a perovskite sodium antimonate(100) slab in Pnma (thickness t = 11.0 Å) was studied in r²SCAN, where its surface energy γ equals 1.47 J/m^2.
Within r²SCAN+rVV10, a magnesium silicon phosphide(010) slab in Pna21 (thickness t = 4.0 Å) (remark: doubtful: it includes the strain energy of another functional's geometry) is found to have a surface energy γ of 0.81 J/m^2.